Compound, Symmetry, Functional, Result
C4H10N2O, "P2_1/c, no. 14", r²SCAN + SOC, valence spin splitting 0.00 meV; valence spin splitting coefficient α 0.00 eV Å; conduction spin splitting 0.00 meV; conduction spin splitting coefficient α 0.00 eV Å
LiTl3Te2Se6, "C2/m, no. 12", r²SCAN + SOC, valence spin splitting 0.00 meV; valence spin splitting coefficient α 0.00 eV Å; conduction spin splitting 0.00 meV; conduction spin splitting coefficient α 0.00 eV Å
BaCa2(PO4)2, "R-3, no. 148", r²SCAN + SOC, valence spin splitting 0.00 meV; valence spin splitting coefficient α 0.00 eV Å; conduction spin splitting 0.00 meV; conduction spin splitting coefficient α 0.00 eV Å
AgOCN, P21/m, r²SCAN + SOC, valence spin splitting 0.00 meV; valence spin splitting coefficient α 0.00 eV Å; conduction spin splitting 0.00 meV; conduction spin splitting coefficient α 0.00 eV Å
Rb3CeSc3Se8, R-3m, r²SCAN + SOC, valence spin splitting 0.00 meV; valence spin splitting coefficient α 0.00 eV Å; conduction spin splitting 0.00 meV; conduction spin splitting coefficient α 0.00 eV Å
SiO2, "Ia-3d, no. 230", r²SCAN + SOC, valence spin splitting 0.00 meV; valence spin splitting coefficient α 0.00 eV Å; conduction spin splitting 0.00 meV; conduction spin splitting coefficient α 0.00 eV Å
NaLiAlF5, "C2/c, no. 15", r²SCAN + SOC, valence spin splitting 0.00 meV; valence spin splitting coefficient α 0.00 eV Å; conduction spin splitting 0.00 meV; conduction spin splitting coefficient α 0.00 eV Å
MgGa2Se4, "I-42m, no. 121", r²SCAN + SOC, valence spin splitting 0.00 meV; valence spin splitting coefficient α 0.07 eV Å; conduction spin splitting 0.00 meV; conduction spin splitting coefficient α 0.10 eV Å
LiAgIn2S4, "I-4, no. 82", r²SCAN + SOC, valence spin splitting 0.00 meV; conduction spin splitting 0.00 meV
Sc4In2O9, "P-3c1, no. 165", r²SCAN + SOC, valence spin splitting 0.00 meV; valence spin splitting coefficient α 0.00 eV Å; conduction spin splitting 0.00 meV; conduction spin splitting coefficient α 0.00 eV Å
PbBi2MgO6, "R3, no. 146", r²SCAN + SOC, valence spin splitting 11 meV; conduction spin splitting 54 meV; conduction spin splitting coefficient α 0.13 eV Å
Li4Ca3Ge2N6, "C2/m, no. 12", r²SCAN + SOC, valence spin splitting 0.00 meV; valence spin splitting coefficient α 0.00 eV Å; conduction spin splitting 0.00 meV; conduction spin splitting coefficient α 0.00 eV Å
CsSnBi, "P6_3mc, no. 186", r²SCAN + SOC, valence spin splitting 190 meV; conduction spin splitting 37 meV; conduction spin splitting coefficient α 0.22 eV Å
LaAg2BiS4, "P2/m, no. 10", r²SCAN + SOC, valence spin splitting 0.00 meV; valence spin splitting coefficient α 0.00 eV Å; conduction spin splitting 0.00 meV; conduction spin splitting coefficient α 0.00 eV Å
RaAl2Se4, "I422, no. 97", r²SCAN + SOC, valence spin splitting 8 meV; valence spin splitting coefficient α 0.18 eV Å; conduction spin splitting 0.00 meV
C3H10N9NaO5, "Pc, no. 7", r²SCAN + SOC, valence spin splitting 0.00 meV; conduction spin splitting 0.00 meV
monoclinic LiYO2, "P2_1/c, no. 14", r²SCAN + SOC, valence spin splitting 0.00 meV; valence spin splitting coefficient α 0.00 eV Å; conduction spin splitting 0.00 meV; conduction spin splitting coefficient α 0.00 eV Å
Tl2MgF4, "I4/mmm, no. 139", r²SCAN + SOC, valence spin splitting 0.00 meV; valence spin splitting coefficient α 0.00 eV Å; conduction spin splitting 0.00 meV; conduction spin splitting coefficient α 0.00 eV Å
Rb2ZnSiTe4, I-42m, r²SCAN + SOC, valence spin splitting 0.00 meV; conduction spin splitting 0.00 meV; conduction spin splitting coefficient α 0.10 eV Å
Mg4P2O, "I4/mmm, no. 139", r²SCAN + SOC, valence spin splitting 0.00 meV; valence spin splitting coefficient α 0.00 eV Å; conduction spin splitting 0.00 meV; conduction spin splitting coefficient α 0.00 eV Å
TlPbVO5, C2/c, r²SCAN + SOC, valence spin splitting 0.00 meV; valence spin splitting coefficient α 0.00 eV Å; conduction spin splitting 0.00 meV; conduction spin splitting coefficient α 0.00 eV Å
BaGeTeO6, "P-31c, no. 163", r²SCAN + SOC, valence spin splitting 0.00 meV; valence spin splitting coefficient α 0.00 eV Å; conduction spin splitting 0.00 meV; conduction spin splitting coefficient α 0.00 eV Å
Sr7H12At2, "P-6, no. 174", r²SCAN + SOC, valence spin splitting 70 meV; conduction spin splitting 13 meV
Rb2PbTeS, "P2_1/m, no. 11", r²SCAN + SOC, valence spin splitting 0.00 meV; valence spin splitting coefficient α 0.00 eV Å; conduction spin splitting 0.00 meV; conduction spin splitting coefficient α 0.00 eV Å